Simulation summary

r2SCAN+rVV10 gives F₂ adsorbed on bare wurtzite-phase ZnO(10-10) (coverage 0.75 per nm², reacted: split into 2 × F (on Zn), 1 F-F bond opened) (remark: the gap nearly closes, so it's sensitive to the cell and method) a q_Bader(adsorbate), summed over its original atoms of -1.50 e and a ΔE_vac on adsorption of 0.82 eV.